First-principles data

According to HSE06 hybrid DFT, Al2O3/In0.5Ga0.5As(110) interface with a nearby oxygen vacancy (0.3 Å into the amorphous Al2O3 from interface 1, the upper (110) face of In0.5Ga0.5As against Al2O3, at a site bonded to 2 Al + 1 Ga) (remark: one site in one model; the carrier is trapped on other atoms nearby; this method missed its lab check) has an isotropic 75As hyperfine parameter at the most spin-polarized atom in charge state +1 of 29.3 MHz.